{"compound": "CaThB4C4", "space_group": "P4/m", "system": "wavelength: 532, thickness: 10", "method": "PBEsol, from the optical spectrum", "plasma energy of the free electrons [eV]": 3.81}
{"compound": "TiRh8Cu3Sn4", "space_group": "Pm-3m", "system": "element: Sn", "method": "r²SCAN, harmonic", "lowest optical phonon at Γ (negative if imaginary) by r2SCAN [cm⁻¹]": 78, "highest phonon at Γ without the LO shift by r2SCAN [cm⁻¹]": 256, "lowest phonon among the waves that double the cell (negative if imaginary) by r2SCAN [cm⁻¹]": 50, "most imaginary phonon (negative, or 0 if there is none) by r2SCAN [cm⁻¹]": 0, "top of the phonon spectrum by r2SCAN [cm⁻¹]": 256, "mean phonon frequency by r2SCAN [cm⁻¹]": 156}
{"compound": "PaBC", "space_group": "Cmcm", "method": "phonons alone in PBEsol, at 300 K", "mean free path of electrons at 300 K [nm]": 12.7}
{"compound": "Y3Pd4", "space_group": "R-3", "method": "DFT (r2SCAN)", "width of the hyperbolic range of photon energy [eV]": 0.00, "chroma C*": 8, "lightness L*": 74, "redness a*": 6, "yellowness b*": 5, "least plasma energy over polarisations [eV]": 2.86}
{"compound": "CaCu5-type LaCu5", "method": "anisotropic Eliashberg theory in PBEsol", "superconducting temperature by anisotropic Eliashberg theory [K]": 0.5}
{"compound": "SiS2-type BeI2", "method": "G0W0 with spin-orbit coupling", "theoretical band gap [eV]": 5.71}
{"compound": "Os6B7H", "space_group": "P63/mmc", "method": "DFT (r2SCAN)", "theoretical band gap [eV]": 0.00}
{"compound": "NaYI3", "space_group": "P-6c2", "method": "r²SCAN+rVV10, from the optical spectrum", "plasma energy of the free electrons [eV]": 2.19}